Computed values

(-111)-oriented monoclinic ZrO2 after surface hydroxylation (4.5 × 10¹⁴ OH/cm² in bridging sites), surface O atom (bonded to 2 H and Zr; donating an H bond to S; 1.0 Å above the adsorbate-free surface's top heavy atom) beside reacted EtSH (split into C2H5S (on Zr) and H (on O)), coverage 0.75 per nm² | r2SCAN ΔSCF on r2SCAN+rVV10 geometries (remark: its lab check passed, but had no case like this; other products may be lower) | O 1s core ionization energy (relative to the vacuum level of the surface with no adsorbate, calibrated using one experimental peak) 538.00 eV | oxygen 1s core-electron binding energy shift (ΔCEBE) from the same level in the substrate 3.34 eV | initial-state component of the O 1s binding energy shift with respect to the substrate line 1.59 eV | core-hole screening contribution to the O 1s BE shift relative to the substrate signal 1.75 eV
α-cristobalite SiO2(101) slab with single (Q3) silanols at a coverage of 4.9 nm⁻², surface O atom (bonded to Si, and to Zr of the adsorbate; 0.3 Å below the adsorbate-free surface's top heavy atom) beside the adsorbed product of the step O-ZrCl3* + NH3 → O-ZrCl2(NH2)* + HCl (earlier: ZrCl4 binds at O-H and loses Cl as HCl), coverage 0.61 per nm² | PBEsol ΔSCF on r2SCAN+rVV10 geometries (remark: its lab check passed, but had no case like this; the product may have lower forms) | O 1s core ionization energy (relative to the vacuum level of the surface with no adsorbate, calibrated using one experimental peak) 537.14 eV | oxygen 1s core-electron binding energy shift (ΔCEBE) from the same level in the substrate -0.80 eV
Si0.5Ge0.5(100)-(2×1):H with one H per dimer atom, O atom (in CH3O2; bonded to C, and to Si of the surface) of reacted HCOOH (turned into CH3O2 (with H from the slab, on Si)), coverage 0.82 per nm² | PBEsol ΔSCF on r2SCAN+rVV10 geometries (remark: one random arrangement of the alloy; other products may be lower) | O 1s core ionization energy (relative to the vacuum level of the surface with no adsorbate, calibrated using one experimental peak) 536.37 eV
amorphous Al2O3 with 7.2 OH groups/nm², surface O atom (bonded to H and 2 Al, and to Ta of the adsorbate; donating an H bond to O; 1.4 Å below the adsorbate-free surface's top heavy atom) beside intact adsorbed TaF5, coverage 0.90 per nm² | r2SCAN ΔSCF on r2SCAN+rVV10 geometries (remark: its lab check passed, but had no case like this; one small patch, and a learned potential made the glass; the surface is metastable, as it has a lower form; a bond of the surface opens) | O 1s core ionization energy (relative to the vacuum level of the surface with no adsorbate, calibrated using one experimental peak) 536.97 eV | oxygen 1s core-electron binding energy shift (ΔCEBE) from the same level in the substrate 0.94 eV | initial-state component of the O 1s binding energy shift with respect to the substrate line 0.38 eV | core-hole screening contribution to the O 1s BE shift relative to the substrate signal 0.56 eV
amorphous HfO2 with 6.7 OH groups/nm², surface O atom (bonded to H and Hf, and to Mo of the adsorbate; 1.9 Å below the adsorbate-free surface's top heavy atom) beside intact adsorbed MoO2Cl2, coverage 0.84 per nm² | PBEsol ΔSCF on r2SCAN+rVV10 geometries (remark: its lab check passed, but had no case like this; one small patch, and a learned potential made the glass) | O 1s core ionization energy (relative to the vacuum level of the surface with no adsorbate, calibrated using one experimental peak) 536.31 eV | oxygen 1s core-electron binding energy shift (ΔCEBE) from the same level in the substrate 1.80 eV
clean Al(111) surface, O atom (in Cl2MoO; bonded to Mo, and to Al of the surface) of the adsorbed product of the step MoO2Cl2 → MoOCl2* + O*, coverage 0.91 per nm² | RPBE ΔSCF on r2SCAN+rVV10 geometries (remark: its lab check passed, but had no case like this; the product may have lower forms) | BE(O 1s) relative to the Fermi edge with single-line experimental calibration 530.31 eV
clean Cu2O(111) slab | PBEsol ΔSCF on r2SCAN+rVV10 geometries (remark: its lab check passed, but had no case like this; another termination may be more stable; the surface is metastable, as it has a lower form) | binding energy Eb of the 1s level of interior oxygen approximately 4 Å deep (with respect to the vacuum level, aligned to one measured peak) 536.01 eV
W(110)/amorphous SiO2/W(110) with an excess of 1.8 O atoms nm⁻², O atom (bonded to 2 Si at 1.60 to 1.61 Å with an angle of 146°; 5.0 Å into the amorphous SiO2 from the electrode's outer plane) in a stack | PBEsol ΔSCF on r2SCAN geometries (remark: atoms' shifts narrowly missed their lab check; one small model of the interface; the stack has a lower, rebuilt form; the oxide's binding energies are probably too high) | O 1s XPS peak position in binding energy (EF = 0, calibrated to one measured peak) 532.92 eV
amorphous HfO2 between TiN(001) electrodes with 5.2 more O per nm², O atom (bonded to 2 Ti at 1.94 to 2.00 Å and 2 Hf at 2.54 to 2.56 Å; 1.9 Å into the amorphous HfO2 from the electrode's outer plane) in a stack | r2SCAN ΔSCF (remark: atoms' shifts narrowly missed their lab check; one small model of the interface; the stack has a lower, rebuilt form; the oxide's binding energies are probably too high) | O 1s XPS peak position in binding energy (EF = 0, calibrated to one measured peak) 529.39 eV
bare bixbyite In2O3(111), O atom (in C2H3O2; bonded to C, and to In of the surface; one of 2 alike) of reacted acetic acid (split into C2H3O2 (on In) and H (on O)), coverage 0.56 per nm² | PBEsol ΔSCF on r2SCAN+rVV10 geometries (remark: other products may be lower) | O 1s core ionization energy (relative to the vacuum level of the surface with no adsorbate, calibrated using one experimental peak) 537.04 eV | oxygen 1s core-electron binding energy shift (ΔCEBE) from the same level in the substrate 1.94 eV
HfO2 (amorphous) contacted on both sides by TaN(001), O atom (bonded to 1 Ta at 2.12 Å and 3 Hf at 2.17 to 2.22 Å; 2.0 Å into the amorphous HfO2 from the electrode's outer plane) in a stack | PBEsol ΔSCF on r2SCAN geometries (remark: atoms' shifts narrowly missed their lab check; one small model of the interface; the oxide's binding energies are probably too high) | O 1s XPS peak position in binding energy (EF = 0, calibrated to one measured peak) 531.71 eV
hydroxylated (0001) slab of wurtzite ZnO (bridging OH: 5.6 nm⁻²), surface O atom (bonded to H and 2 Zn; accepting an H bond from O; 0.2 Å above the adsorbate-free surface's top heavy atom) beside the adsorbed product of the step O-InMe2* + H2O → O-InMe(OH)* + CH4 (earlier: InMe3 binds at O-H and loses Me as CH4), coverage 0.92 per nm² | PBEsol ΔSCF on r2SCAN+rVV10 geometries (remark: its lab check passed, but had no case like this; the slab has an unscreened polarization field; the slab's own field lowers the top's lines by roughly 0.2 eV against the substrate's; the product may have lower forms) | O 1s core ionization energy (relative to the vacuum level of the surface with no adsorbate, calibrated using one experimental peak) 534.58 eV | oxygen 1s core-electron binding energy shift (ΔCEBE) from the same level in the substrate 1.06 eV
Mo(110) with half a monolayer of O adsorbed at three-fold hollows in a (2×1) pattern, surface O atom (bonded to H and 3 Mo; 0.2 Å above the adsorbate-free surface's top heavy atom) beside reacted hexafluoroacetylacetone (enol) (split into C5HF6O2 (on Mo) and H (on O)), coverage 0.89 per nm² | r2SCAN ΔSCF on r2SCAN+rVV10 geometries (remark: its lab check passed, but had no case like this; other products may be lower) | BE(O 1s) relative to the Fermi edge with single-line experimental calibration 532.32 eV
clean Ru(0001) surface, O atom (bonded to C, and to Ru of the surface; one of 2 alike) of intact adsorbed RuCpEt(CO)2, coverage 0.99 per nm² | PBEsol ΔSCF on r2SCAN+rVV10 geometries (remark: its lab check passed, but had no case like this; at best metastable, as a reacted form is lower) | BE(O 1s) relative to the Fermi edge with single-line experimental calibration 531.00 eV
Al2O3 (amorphous) contacted on both sides by TiN(001), O atom (bonded to 4 Al at 1.89 to 2.03 Å; 3.9 Å into the amorphous Al2O3 from the electrode's outer plane) in a stack | LAK ΔSCF on r2SCAN geometries (remark: atoms' shifts narrowly missed their lab check; one small model of the interface; the stack has a lower, rebuilt form; the oxide's binding energies are probably too high) | O 1s XPS peak position in binding energy (EF = 0, calibrated to one measured peak) 532.95 eV
clean Pd(111) surface, O atom (in ClMoO2; bonded to Mo) of the adsorbed product of the step MoO2Cl2 → MoO2Cl* + Cl*, coverage 0.95 per nm² | PBEsol ΔSCF on r2SCAN+rVV10 geometries (remark: its lab check passed, but had no case like this; the product may have lower forms) | BE(O 1s) relative to the Fermi edge with single-line experimental calibration 529.66 eV